DFT results

- substitutional S on the Si site at the Si-terminated CoSi2(111)/β-Si3N4(0001) coincidence interface, on the highest-compression Si site, 1 solute per 0.49 nm², 4:1 surface-cell ratio, 0° in-plane rotation, Si3N4 under -1.2% and -1.2% strain: r2SCAN meta-GGA (remark: not checked against measurements; an idealized interface, with no sites tried inside the Si3N4) segregation energy relative to a substitutional site in bulk CoSi2 (negative = favorable segregation) 1.26 eV
- zinc-blende AlAs, vacancy on the Al sublattice, charge -3, atom: Al with 4 As at 2.40 to 2.49 Å, 3.9 Å from the defect: r²SCAN ΔSCF (remark: such values missed their lab check, which had only other elements) Al 2p core-level shift relative to the perfect crystal -1.07 eV, initial-state term of ΔE_B(Al 2p) (defective minus perfect crystal) -1.05 eV, final-state contribution to the Al 2p core-level shift relative to the perfect crystal -0.02 eV
- Sb on Ga's site in free-standing monolayer GaTe: r²SCAN+rVV10 favored charge state with the Fermi energy at the gap centre 0.00 e
- an isolated pair of neutral Sn and W atoms, lowest electronic state found, classical scattering by the repulsive part of the potential, by centre-of-mass energy: scalar-relativistic PBE0 (remark: not checked against measurements) diffusion cross section at 100 eV 5.59 Å², diffusion cross section at 300 eV 3.60 Å², diffusion cross section at 1000 eV 2.06 Å², diffusion cross section at 3000 eV 1.17 Å²
- (101) surface of α-cristobalite (SiO2) with 4.9 F nm⁻², recoil ejection of F from the surface, topmost F, bonded to 1 surface Si atom, initial velocity along the outward normal, 1.63 nm² supercell, T = 0 K: r²SCAN+rVV10 on r²SCAN geometries (remark: not checked against measurements) single-point removal energy of neutral F with no geometry optimization 7.10 eV
- atomic Al adsorbed on W(110): rev-vdW-DF2 (remark: this method missed its lab check) E_f vs. bulk Al -0.61 eV
- cristobalite-like GeSe2 (I-42d), La dopant on a Ge site: DD-RSH-CAM (remark: this method missed its lab check) most positive stable charge 1 e, lowest stable defect charge state -1 e
- diamond cubic Si (Fd-3m), Tl on a lattice site, [defect] = 1×10²⁰ cm⁻³, q = -1, ignoring scattering from mobile carriers: PBEsol (partly with r²SCAN force constants) + T-matrix and Boltzmann transport (remark: the same calculation in r2SCAN missed its lab check on dopants that give free carriers) average defect scattering rate of 1 THz phonons from mass contrast alone 1.9 ns⁻¹, average defect scattering rate of 1.5 THz phonons from mass contrast alone 23 ns⁻¹, average defect scattering rate of 2 THz phonons from mass contrast alone 460 ns⁻¹, average defect scattering rate of 3 THz phonons from mass contrast alone 72 ns⁻¹, average defect scattering rate of 4 THz phonons from mass contrast alone 49 ns⁻¹, average defect scattering rate of 6 THz phonons from mass contrast alone 60 ns⁻¹
- bare (001) surface of C54-TiSi2, Sn atom (in C2H6NSn; bonded to N, and to Si of the surface) of reacted Sn(NMe2)4 (split into C2H6NSn (on Si and Ti), 2 × C2H6N (on Ti) and C2H6N (on Si)), 0.64 nm⁻² coverage: r²SCAN on r²SCAN+rVV10 geometries (remark: the thin slab distorts; the surface is metastable, as it has a lower form; other products may be lower) ground-state partial charge on Sn from Bader analysis 0.85 e, Bader charge of Sn with the core hole (hole charge included) 0.84 e, increase in the adsorbate's Bader electron population with the core hole (an overestimate of the charge transfer) 0.94
- gas-phase reaction e + SnClBr → SnBr + Cl⁺ + 2e: r²SCAN-D4//ωB97X-D3(BJ) (remark: not checked against measurements) thermochemical threshold at 0 K 16.96 eV
- the aqueous half-reaction [Mn(H2O)6]³⁺ + e⁻ ⇌ [Mn(H2O)6]²⁺: ωB97M-V/SMD//B3LYP-D4 with no outer waters and a literature proton hydration energy (remark: this method missed its lab check; the method's mean absolute error on like measurements is 0.49 V) standard potential E° vs. SHE 2.62 V
- SnO2 (P42/mnm) with Br on 2.08% of the O sites (1.1×10²¹ cm⁻³), periodic array of neutral dopants, at the undoped r2SCAN lattice, site symmetry m, no spin-orbit coupling: LAK on r²SCAN geometries (remark: not checked against measurements; another form is close in energy, and other methods may prefer it) Fermi level position above the CBM (pristine host, same electron density, compensating jellium) 1.253 eV